Computed values

When Be₃Hg₂Se₃Te₂ (Cm, No. 8) is calculated with DFT-PBEsol, the hole mass (harmonic mean over directions) is 0.358 m_e.